optB88-vdW run on AgAlMo2O8 (P2/c) finished: volume = 11.6 Å³/atom